Computed values

With HSE06 on r2SCAN geometries, we obtain for an O atom (bonded to 1 Ga and 2 Zn; 3.11 Å from the defect) at an O vacancy holding one H (charge +1; as H on metal; the missing O was bonded to 1 In, 2 Ga and 1 Zn; nearest metals Ga at 2.0 Å, Ga at 2.0 Å, Zn at 2.1 Å, In at 2.4 Å and Zn at 3.7 Å) in amorphous InGaZnO4 of low density (5.24 g/cm³) (remark: such values missed their lab check; a learned potential made the glass; the structure isn't a minimum in HSE06) a ¹⁷O quadrupolar coupling constant C_Q of 4.42 MHz.